Calculated properties

compound  system  method  remark  result
amorphous Si3N4 surface with 4.3 NH2 nm⁻² and 4.3 NH nm⁻²  reaction C2H2N3* + H2O → triazole + OH* at a full inhibitor layer of 1,2,4-triazole (bound by triazole + NH2* → C2H2N3* + NH3; 3.4 per nm²), supercell area of 1.16 nm²  HSE06-D3(BJ)//r2SCAN+rVV10  r2SCAN+rVV10 missed its lab check on layers' densities and losses; a higher saddle may lie on the way; a lower path may exist; its edge-sharing tetrahedra may be unusually reactive; one patch of a glass that a learned potential made; the slab has a lower form  barrier height measured from the adsorbed state 2.43 eV; apparent activation energy relative to the separated reactants 1.75 eV
clean (10-10) surface of ruthenium  tetrakis(dimethylamido)hafnium adsorbed on a full inhibitor layer of (dimethylamino)trimethylsilane (bound by SiMe3(NMe2) → SiC5H14N* + ½ H2; 2.2 per nm²), supercell area of 0.92 nm²  optB88-vdW//r2SCAN+rVV10  not checked against measurements; crowded by its periodic images; its electronic state is in doubt; r2SCAN+rVV10's magnetism here may be an artefact; the inhibitors move aside, over an unknown barrier  molecular ΔE_ads (negative for binding) -1.40 eV